Ba<sub>2</sub>Mg<sub>3</sub>Hf<sub>2</sub>Co<sub>2</sub> in P2/m, monoclinic by PBE => mean distance from Hf to its 2 nearest neighbours 2.483 Å
HfSc<sub>5</sub>FeSb<sub>2</sub> in Amm2, orthorhombic by PBEsol => mean distance from Hf to its 2 nearest neighbours 2.857 Å